DFT results

* Zr2FePd (P4/mmm), (110) surface, 9.0 Å film: r2SCAN average nearest-neighbor distance 2.668 angstrom, separation of the film's two opposite outermost atomic planes 6.986 angstrom, separation of the closest pair of atoms 2.558 angstrom
* rhombohedral intermetallic NiCu8Ga6(0001) surface (R-3), 9.9 Å thick layer: HSE06 computed energy band gap 0.00 eV
* monoclinic intermetallic Pt2Ag (P21/m): HISS+SOC electronic DOS in a window of about ±0.4 eV centered on the Fermi energy 0.579 states/eV per atom
* SiGe3S8 (P1): rVV10 (remark: doubtful) direction-averaged hole mass mh (harmonic mean) 1.417 m0
* hexagonal Ga3P2As (P63mc), In_Ga (next to 1 As and 3 P), 1 out of 24: r2SCAN unit cell dimension a 3.906 angstrom, lattice constant c 19.33 angstrom, mean dopant–neighbour distance over the 4 closest atoms 2.524 angstrom, relative variation of the volume per atom 1.045 %
* rhombohedral intermetallic TiCoAl2(11-20) surface (R-3m), 4.1 Å thick layer: r²SCAN+rVV10 electronic DOS in a window of about ±0.2 eV centered on the Fermi energy 0.757 states/eV per atom, near-EF spin polarization -13.53 %, largest atomic spin magnetic moment 1.725 μB
* intermetallic PtIn2, (101) film, thickness ≈ 11 Å: HSE12 (remark: doubtful) electronic DOS in a window of about ±0.2 eV centered on the Fermi energy 0.341 states/eV per atom
* FePd6In (P4/mmm), Tl substituting for In, 1 in 4: r2SCAN electronic DOS in a window of about ±0.4 eV centered on the Fermi energy 0.651 states/eV per atom, near-EF spin polarization -17.70 %, total spin moment per cell 18.54 μB, largest atomic spin magnetic moment 3.608 μB